Simulation summary

| Crystal | Symmetry | Functional | Result |
|---|---|---|---|
| GdYIr3Ga | R3m, No. 160 | DFT-r2SCAN | bulk modulus 173 GPa; shear modulus 65 GPa; Young's modulus 174 GPa |
| ThNF | R-3m | r2SCAN+rVV10 | formation energy -3.18 eV/atom |